First-principles data

tetragonal TlAuBr₄ [I4/mcm] by r²SCAN+rVV10 → electric field gradient V_zz at the Br site 58.93 10²¹ V/m², bromine quadrupole asymmetry parameter 0.27, pure quadrupole resonance frequency of Br-79 222.5 MHz, ⁷⁹Br NQCC 439.9 MHz
hexagonal Sr₂GaSiC₆ [P-6m2] by r²SCAN, for the best-conducting or the mean polarisation → first plasmon energy E_p (best-conducting or mean polarisation) 8.32 eV
Zn4SbPI2 [P21] by r²SCAN+rVV10 → magnetic moment 0.00 μ_B/atom
rhombohedral NaN₃ by DFT-HSE06 (remark: without LO-TO splitting) → maximum zone-center phonon frequency (no LO-TO splitting) 2232 1/cm
Cs2AgLaCl6 [Fm-3m] by r²SCAN+rVV10 → formation energy from the elements -2.22 eV atom⁻¹
orthorhombic PbHo₂S₄ [Pnma], temperature: 300 by r²SCAN+rVV10 → lattice thermal conductivity along the most conductive direction at room temperature (BTE, r2SCAN) 1.09 W/m·K, isotropic average of the lattice thermal conductivity tensor at room temperature without isotopic disorder (phonon Boltzmann equation, r2SCAN meta-GGA) 0.66 W/m·K, fractional four-phonon contribution to the inverse lifetime of heat-carrying phonons at room temperature from Boltzmann transport theory at the r2SCAN level 22 %, phonon mean free path at 50% cumulative lattice thermal conductivity at room temperature (BTE, r2SCAN) 2.6 nm
K2TiS3 [Cmcm] by DFT-HSE06 → formation energy from the elements -1.51 eV atom⁻¹
cubic LiSn₃ [F-43m], compare: mixture by DFT (LDA) → volume in the local-density approximation 27.48 Å³ per atom, formation energy in the local density approximation -0.123 eV atom⁻¹
triclinic AgC₄N₃ [P-1] by r²SCAN+D4 → decomposition energy ΔE_d (compound minus competing phases) 519 meV per atom
CuNi2InS4 [I-42m] by DFT-PBEsol → magnetic moment 0.00 μ_B/atom
RhVO4 [I41md] by r²SCAN, of the electrons alone, at long wavelengths → index of refraction (n) 3.949, refractive index anisotropy (Δn) 0.242
orthorhombic BaCo₂Ge₂O₇ [Pnma] by DFT-r2SCAN → magnetic moment 0.00 μ_B/atom
WSi [P213] by DFT-PBEsol → density 12.36 g/cm^3, density of states at the Fermi energy 0.56 per eV per atom
orthorhombic LiSi₆As₃ [Cmc2₁], temperature: 300, grain: 50 by DFT-r2SCAN → lattice thermal conductivity along the c axis at room temperature (BTE, r2SCAN) 14.81 W/m·K, fraction of bulk lattice thermal conductivity retained at a grain size of 50 nm at room temperature (r2SCAN) 33 %
rhombohedral Pb₂CdTeO₆ [R-3] by DFT-HSE06 → calculated band gap 3.32 eV
BaNbO2N [P4mm] by DFT-r2SCAN → ε_∞ 5.36, lowest optical phonon frequency ω_opt(Γ) 135 1/cm, highest Γ-point phonon frequency including LO–TO splitting 922 1/cm, lowest polar transverse optical phonon frequency ω_TO 135 1/cm, static birefringence 2.85
cubic KLiSiF₆ [F-43m] by DFT-HSE06 → calculated band gap 10.44 eV
orthorhombic CaPbBr₄ [Fdd2] by optB86b-vdW → density 4.58 g/cm^3
rhombohedral CsScSe₂ [R-3m] by r²SCAN+rVV10 → V/N 28.7 Å³ per atom
Ba2AgPS [P63/mmc] by BEEF-vdW → density 4.99 g/cm^3
LaWN3 [R3c] by DFT-r2SCAN → hole effective mass in the heaviest direction 1.44 m_e, VB1–VB2 splitting at the VBM 0.77 eV, closest approach in energy of the next band to the lowest conduction band in the vicinity of the CBM 0.00 eV, smallest energy separation to the next band among states near the valence band maximum 0.63 eV
Nd2Ti2O5Se2 [C2/m] by DFT-r2SCAN → ε_∞ 5.16, frequency of the lowest-lying optical mode -5 1/cm, highest Γ-point phonon frequency including LO–TO splitting 921 1/cm, largest principal refractive index 2.41, largest principal Born effective charge of Ti 5.95 e
rhombohedral AgPTe₂ [R-3m] by r²SCAN+rVV10 → density 6.88 g/cm^3, decomposition energy ΔE_d (compound minus competing phases) 148 meV per atom, crystal binding energy relative to isolated atoms 2.81 eV atom⁻¹, density of states at the Fermi energy 0.31 per eV per atom
orthorhombic Na₂PdS₂ [Cmc2₁] by DFT-HSE06 → calculated band gap 2.03 eV